{"formula": "KNbO3/Na0.5K0.5TaO3 heterostructure on SrTiO3(001)", "xc": "a dielectric-dependent hybrid + spin-orbit coupling", "VBO (KNbO3 relative to Na0.5K0.5TaO3) [eV]": 0.167, "calculated band gap of KNbO3 [eV]": 2.98, "calculated band gap of Na0.5K0.5TaO3 [eV]": 4.01}
{"formula": "GaSb/In0.9375Al0.0625As0.6875Sb0.3125 on InAs(001)", "xc": "HSE06 + spin-orbit coupling", "VBO (GaSb relative to In0.9375Al0.0625As0.6875Sb0.3125) [eV]": 0.270, "calculated band gap of GaSb [eV]": 0.610}
{"formula": "β-Ga1.25Al0.75O3/β-Ga1.5Al0.5O3 heterostructure on β-Ga1.5Al0.5O3(001)", "xc": "a dielectric-dependent hybrid + spin-orbit coupling", "remark": "this method failed a lab check: barrier for holes", "VBO (β-Ga1.25Al0.75O3 relative to β-Ga1.5Al0.5O3) [eV]": -0.0858}
{"formula": "PbTiO3/LaGaO3 heterostructure on K0.5Ag0.5Ta0.75Sb0.25O3(001)", "xc": "a dielectric-dependent hybrid + spin-orbit coupling", "VBO (PbTiO3 relative to LaGaO3) [eV]": 1.14, "calculated band gap of PbTiO3 [eV]": 2.44, "calculated band gap of LaGaO3 [eV]": 5.59}
{"formula": "AlAs/Zn0.9375Hg0.0625Se heterostructure on Zn0.9375Hg0.0625Se(110)", "xc": "HSE06 + spin-orbit coupling", "VBO (AlAs relative to Zn0.9375Hg0.0625Se) [eV]": 0.412, "calculated band gap of AlAs [eV]": 1.99, "calculated band gap of Zn0.9375Hg0.0625Se [eV]": 2.07}
{"formula": "CdTe0.6875S0.3125/AlSb heterostructure on AlSb(110)", "xc": "HSE06 + spin-orbit coupling", "VBO (CdTe0.6875S0.3125 relative to AlSb) [eV]": -0.520, "calculated band gap of CdTe0.6875S0.3125 [eV]": 1.13, "calculated band gap of AlSb [eV]": 1.54}
{"formula": "Si0.03125Ge0.96875/In0.25Al0.75P on Ge(110)", "xc": "HSE06 + spin-orbit coupling", "VBO (Si0.03125Ge0.96875 relative to In0.25Al0.75P) [eV]": 1.48, "calculated band gap of Si0.03125Ge0.96875 [eV]": 0.724, "calculated band gap of In0.25Al0.75P [eV]": 2.15}
{"formula": "Ca0.5Pb0.5HfO3/Ba0.5Ca0.5ZrO3 on Ca0.5Pb0.5HfO3(001)", "xc": "a dielectric-dependent hybrid + spin-orbit coupling", "VBO (Ca0.5Pb0.5HfO3 relative to Ba0.5Ca0.5ZrO3) [eV]": 1.54, "calculated band gap of Ca0.5Pb0.5HfO3 [eV]": 4.39, "calculated band gap of Ba0.5Ca0.5ZrO3 [eV]": 5.54}
{"formula": "MgS/Si0.125Ge0.875 on GaAs(110)", "xc": "HSE06 + spin-orbit coupling", "VBO (MgS relative to Si0.125Ge0.875) [eV]": -3.23, "calculated band gap of MgS [eV]": 4.53, "calculated band gap of Si0.125Ge0.875 [eV]": 0.764}
{"formula": "PbTiO3/K0.5Ag0.5Ta0.75Sb0.25O3 heterostructure on PrScO3(001)", "xc": "a dielectric-dependent hybrid + spin-orbit coupling", "VBO (PbTiO3 relative to K0.5Ag0.5Ta0.75Sb0.25O3) [eV]": 1.15, "calculated band gap of PbTiO3 [eV]": 2.30, "calculated band gap of K0.5Ag0.5Ta0.75Sb0.25O3 [eV]": 3.81}
{"formula": "Pb0.5Sr0.5TiO3/Sr0.5Pb0.5Zr0.5Ti0.5O3 heterostructure on Sr0.5Pb0.5Zr0.25Ti0.75O3(001)", "xc": "a dielectric-dependent hybrid + spin-orbit coupling", "VBO (Pb0.5Sr0.5TiO3 relative to Sr0.5Pb0.5Zr0.5Ti0.5O3) [eV]": 0.0345, "calculated band gap of Pb0.5Sr0.5TiO3 [eV]": 2.69, "calculated band gap of Sr0.5Pb0.5Zr0.5Ti0.5O3 [eV]": 3.38}
{"formula": "β-Al0.25In0.25Ga1.5O3/β-Ga1.75Al0.25O3 heterostructure on β-Ga2O3(001)", "xc": "a dielectric-dependent hybrid + spin-orbit coupling", "remark": "this method failed a lab check: barrier for holes", "VBO (β-Al0.25In0.25Ga1.5O3 relative to β-Ga1.75Al0.25O3) [eV]": 4.5e-05}
{"formula": "BaSnO3/BaSn0.5Ge0.5O3 on PbHf0.25Sn0.75O3(001)", "xc": "a dielectric-dependent hybrid + spin-orbit coupling", "VBO (BaSnO3 relative to BaSn0.5Ge0.5O3) [eV]": -0.438, "calculated band gap of BaSnO3 [eV]": 3.28, "calculated band gap of BaSn0.5Ge0.5O3 [eV]": 1.74}
{"formula": "KTa0.25Nb0.75O3/Sr0.5Pb0.5HfO3 on Sr0.5Pb0.5HfO3(001)", "xc": "a dielectric-dependent hybrid + spin-orbit coupling", "VBO (KTa0.25Nb0.75O3 relative to Sr0.5Pb0.5HfO3) [eV]": -0.505, "calculated band gap of KTa0.25Nb0.75O3 [eV]": 2.82, "calculated band gap of Sr0.5Pb0.5HfO3 [eV]": 4.27}
{"formula": "β-Ga1.25Al0.75O3/β-Ga0.5Al1.5O3 heterostructure on β-Ga1.25Al0.75O3(−201)", "xc": "a dielectric-dependent hybrid + spin-orbit coupling", "remark": "this method failed a lab check: barrier for holes", "VBO (β-Ga1.25Al0.75O3 relative to β-Ga0.5Al1.5O3) [eV]": 0.261}
{"formula": "SrSnO3/Ba0.5Ca0.5HfO3 on LaScO3(001)", "xc": "a dielectric-dependent hybrid + spin-orbit coupling", "VBO (SrSnO3 relative to Ba0.5Ca0.5HfO3) [eV]": -0.156, "calculated band gap of SrSnO3 [eV]": 4.25, "calculated band gap of Ba0.5Ca0.5HfO3 [eV]": 6.01}
{"formula": "Mg0.6875Cd0.3125S/In0.0625Al0.0625Ga0.875As heterostructure on GaAs(110)", "xc": "HSE06 + spin-orbit coupling", "VBO (Mg0.6875Cd0.3125S relative to In0.0625Al0.0625Ga0.875As) [eV]": -2.15, "calculated band gap of Mg0.6875Cd0.3125S [eV]": 3.52, "calculated band gap of In0.0625Al0.0625Ga0.875As [eV]": 1.27}
{"formula": "PbSn0.5Hf0.5O3/Pb0.5Ba0.5SnO3 heterostructure on NdScO3(001)", "xc": "a dielectric-dependent hybrid + spin-orbit coupling", "VBO (PbSn0.5Hf0.5O3 relative to Pb0.5Ba0.5SnO3) [eV]": 0.531, "calculated band gap of PbSn0.5Hf0.5O3 [eV]": 3.21, "calculated band gap of Pb0.5Ba0.5SnO3 [eV]": 3.14}
{"formula": "KTaO3/KTa0.5Sb0.5O3 on YInO3(001)", "xc": "a dielectric-dependent hybrid + spin-orbit coupling", "VBO (KTaO3 relative to KTa0.5Sb0.5O3) [eV]": 0.296, "calculated band gap of KTaO3 [eV]": 3.73, "calculated band gap of KTa0.5Sb0.5O3 [eV]": 4.79}
{"formula": "Ga0.75In0.25N/In0.0625Al0.25Ga0.6875N heterostructure on GaN(10−10)", "xc": "HSE06 + spin-orbit coupling", "remark": "this method failed a lab check: barrier for holes", "VBO (Ga0.75In0.25N relative to In0.0625Al0.25Ga0.6875N) [eV]": 0.341}
{"formula": "AlAs/ZnSe heterostructure on In0.25Ga0.75As(110)", "xc": "HSE06 + spin-orbit coupling", "VBO (AlAs relative to ZnSe) [eV]": 0.517, "calculated band gap of AlAs [eV]": 1.92, "calculated band gap of ZnSe [eV]": 2.10, "experimental value": "the interface of ZnSe with AlAs: valence band offset 0.4 eV (AlAs's edge is the higher)"}
{"formula": "Sr0.5Ca0.5Zr0.75Hf0.25O3/SrGe0.25Ti0.75O3 heterostructure on Ba0.5Pb0.5TiO3(001)", "xc": "a dielectric-dependent hybrid + spin-orbit coupling", "VBO (Sr0.5Ca0.5Zr0.75Hf0.25O3 relative to SrGe0.25Ti0.75O3) [eV]": -0.737, "calculated band gap of Sr0.5Ca0.5Zr0.75Hf0.25O3 [eV]": 6.02, "calculated band gap of SrGe0.25Ti0.75O3 [eV]": 3.48}
{"formula": "PbHfO3/Pb0.5Sr0.5HfO3 heterostructure on CaZrO3(001)", "xc": "a dielectric-dependent hybrid + spin-orbit coupling", "VBO (PbHfO3 relative to Pb0.5Sr0.5HfO3) [eV]": 0.0749, "calculated band gap of PbHfO3 [eV]": 3.08, "calculated band gap of Pb0.5Sr0.5HfO3 [eV]": 3.92}
{"formula": "GaAs0.625P0.1875Sb0.1875/Ge on Ge(110)", "xc": "HSE06 + spin-orbit coupling", "VBO (GaAs0.625P0.1875Sb0.1875 relative to Ge) [eV]": -0.386, "calculated band gap of GaAs0.625P0.1875Sb0.1875 [eV]": 1.22, "calculated band gap of Ge [eV]": 0.716}